Simulation summary

r2SCAN run on Pd [No. 225], S interstitial (S_i), energetically preferred site, S with 6 neighboring Pd (remark: run without spin, though r2SCAN would give the crystal moments) finished: d_min(S-Pd) = 2.17 angstrom, distance from S to the nearest ideal Pd lattice site = 1.96 angstrom